Computed values

rhombohedral Sn₂Sr₂BaNa₂ (R3̄m) | r²SCAN | me* (∥ ab): 0.76 m_0 | me* along c: 0.28 m_0
Li6Sn2O7 (P-1) | r²SCAN | electron effective mass me* at 11° to [11̄0]: 0.45 m_0 | electron effective mass me* at 7° to [111̄]: 0.46 m_0 | electron effective mass me* at 16° to [101]: 0.51 m_0
Sr2PtTiO6 (P21/c) | r²SCAN | out-of-plane (⊥ ab) electron effective mass m*: 0.32 m_0 | electron effective mass along a: 0.56 m_0 | me*[010]: 0.58 m_0
orthorhombic Al₄ZnSr₃O₁₀ (Pca2₁) | r²SCAN | electron effective mass along a: 0.43 m_0 | me*[010]: 0.44 m_0 | me* along c: 0.44 m_0
orthorhombic CrCo₂NaF₈ (Cmmm) | r2SCAN+U | me*[010]: 1.3 m_0 | electron effective mass along a: 3.6 m_0
monoclinic LaICl₂ (P2₁/m) | r2SCAN+rVV10 | electron effective mass me* at 2° to [101]: 22 m_0 | electron effective mass me* at 4° to [101̄]: 39 m_0 | me*[010]: 43 m_0
BeSe (P63/mmc) | r²SCAN | me* (∥ ab): 0.45 m_0 | me* along c: 0.29 m_0
K3Tl(SeO4)2 (P-3m1) | r²SCAN | me* (∥ ab): 0.49 m_0 | me* along c: 0.91 m_0
rhombohedral Lu₂GeI₂ (R3̄m) | r2SCAN+rVV10 | me* (∥ ab): 0.24 m_0 | me* along c: 9.7 m_0
Ba3Th2ZrAs6 (C2/m) | r2SCAN+rVV10 | electron effective mass me* at 2° to [101]: 0.22 m_0 | me*[010]: 0.24 m_0 | effective mass of electrons in the [101̄] direction: 0.25 m_0
monoclinic V₄MnS₈ (C2/m) | r²SCAN | me*[010]: 6.1 m_0 | electron effective mass at 7° from c*: 28 m_0
orthorhombic bismuth scandate (Pcca) | r²SCAN | electron effective mass along a: 0.45 m_0 | me*[010]: 0.45 m_0 | me* along c: 0.48 m_0
rhombohedral Cd₂DySbO₆ (R3) | r²SCAN | me* (∥ ab): 0.29 m_0 | me* along c: 0.32 m_0
Dion–Jacobson layered perovskite Nb₂LaRbO₇ (P4/mmm) | r²SCAN | me* (∥ ab): 0.38 m_0
orthorhombic C₈H₈O₄W (Aea2) | r2SCAN+rVV10 | me* along c: 0.98 m_0 | me*[010]: 4.5 m_0
rhombohedral Al₃NaCs₂F₁₂ (R3̄m) | r²SCAN | me* (∥ ab): 0.50 m_0 | me* along c: 0.51 m_0
argyrodite-type TiAg₈S₆ | r²SCAN | me* along c: 0.27 m_0 | me*[010]: 0.28 m_0 | electron effective mass along a: 0.32 m_0
trigonal NpAgNaCl₆ (P3̄1c) | r2SCAN+rVV10 | me* (∥ ab): 31 m_0 | me* along c: 20 m_0
trigonal silver chromium diselenide (P3̄m1) | r²SCAN | me* (∥ ab): 0.29 m_0 | me* along c: 0.45 m_0
monoclinic MgCeNa₂Se₄ (P2/m) | r2SCAN+rVV10 | me*[010]: 12 m_0
rhombohedral SrNb₂O₁₁P₂ (R3̄m) | r²SCAN | me* (∥ ab): 0.70 m_0 | me* along c: 8.4 m_0
C6H18N4O7S2 (P-1) | r2SCAN+rVV10 | electron effective mass me* at 3° to [011]: 5.1 m_0 | me* (3° from a*): 19 m_0 | electron effective mass me* at 8° to [011̄]: 26 m_0
monoclinic Pu₃AlTl₂O₁₂ (C2/m) | r²SCAN | electron effective mass me* at 24° to [101]: 3.9 m_0 | me*[010]: 5.5 m_0 | electron effective mass me* at 7° to [101̄]: 8.8 m_0
orthorhombic Mn₆O₇F₅ (Amm2) | r2SCAN+U | me* along c: 0.67 m_0 | me*[010]: 1.6 m_0